Calculated properties

According to r²SCAN+D3(BJ), Mg2Al2Se5 [P-3m1] (+1.5% shear strain between [1-100] and [0001]) has an average electron effective mass of 0.21 m_0.
According to DFT (PBEsol), cadmium pyroarsenate (Cd2As2O7) [P-1] (at the lattice parameters of Mg2As2O7) has an average electron effective mass of 0.30 m_0.